{"compound": "tetragonal Ni6GaAl", "space_group": "P4/mmm, No. 123", "system": "+1% (001) biaxial strain", "method": "DFT (PBEsol)", "mean atomic volume [A^3/atom]": 11.0}
{"compound": "CaHgF4", "space_group": "Cmmm", "method": "DFT (PBEsol)", "remark": "doubtful", "direction-averaged hole mass m_h (harmonic mean) [m₀]": 2.208}